First-principles data

| crystal | space group | functional | hyperbolic bandwidth [eV] | CIELAB chroma C*_ab | perceptual lightness L* | redness (a*) | CIELAB b* | smallest principal value of ħω_p [eV] |
|---|---|---|---|---|---|---|---|---|
| tetragonal RuRh2 | I4/mmm | r²SCAN+rVV10 | 0.00 | 3 | 92 | -1 | 2 | 7.21 |
| TiTa3 | Fm-3m | r²SCAN | 0.00 | 8 | 69.5 | 7 | -3 | 7.05 |
| orthorhombic Sc2Co3Si5 | Ibam | r²SCAN | 0.00 | 1 | 73.3 | 0.00 | 1 | 2.24 |
| HfTiSb | I4/mmm | r²SCAN | 0.00 | 6 | 76 | 0.00 | 6 | 2.34 |